Crystal & Space group & Case & Functional & Remark & Result \\
\hline
MgBeO2 & P3m1, #156 & - & HSE06@PBE & - & theoretical smallest direct gap 6.291 eV \\
barium metatantalate & Pbam, #55 & (100) facet, 6.1 Å thick film & DFT (PBEsol) & - & electron affinity 2.9 eV \\
zinc-blende aluminium arsenide & - & (110) facet, 18.1 Å thick film & DFT (PBE) & doubtful: it includes the strain energy of another functional's geometry & surface energy 0.8 J/m² \\
Sc2Ta2AlGa3Si4 & C2 & - & PET-OMAD-S (machine-learned potential) & - & formation energy -0.4 eV per atom \\
indium(II) telluride & - & 2D slab & HSE03 & - & theoretical widest gap near the Fermi level 1.811 eV; theoretical gap between filled and empty levels 1.811 eV \\
ZrPtSe3Te & Cm, #8 & 2D slab, 1 monolayer & rev-vdW-DF2 & doubtful: it includes the strain energy of another functional's geometry & formation energy -0.6 eV per atom \\
NbWMoS6 & Cm, #8 & - & PET-MAD-S 1.6 (machine-learned potential) & doubtful: it includes the strain energy of another functional's geometry & formation energy -1.1 eV per atom \\
β-molybdenum(IV) telluride & - & In_Mo (site 1 of 2), In doping level: 25% & PBE+D3(BJ) & - & density of states within about 0.4 eV of the Fermi level 0.497 states/eV per atom \\
Mg3ZnO4 & P2/m, #10 & Cu_Zn, site fraction 1/4 & r2SCAN meta-GGA & - & substitution energy 2.0 eV \\
CdHgZn2S4 & Cm, #8 & (010) facet, 5.9 Å thick film & HSE06@PBE & - & electron affinity 3.7 eV \\
HfZrN2 & P-6m2, #187 & neutral Zr_Hf, 36-atom supercell at -1.2% (0001) epitaxial strain & r2SCAN meta-GGA & - & density of states within about 0.4 eV of the Fermi level 0.245 states/eV per atom \\
CsCl-type caesium iodide & Pm-3m, #221 & (110) facet, 9.6 Å thick film & RPBE+D3(BJ) & doubtful: it includes the strain energy of another functional's geometry & surface energy 0.5 J/m² \\
β-tin-type indium monoantimonide & - & (100) facet, 8.7 Å thick film & r2SCAN+SOC & doubtful: it includes the strain energy of another functional's geometry & surface energy 0.4 J/m² \\
copper monoxide & P42/mmc, #131 & (101) facet, 7.6 Å thick film & DFT (PBEsol) & - & surface energy 0.8 J/m² \\
milotaite (PdSbSe) & - & (001) facet, 6.3 Å thick film & DFT (PBE) & - & electron affinity 4.7 eV \\
iron monoaluminide & Pm-3m, #221 & (110) facet, 4.0 Å thick film & DFT (PBEsol) & - & surface energy 2.0 J/m² \\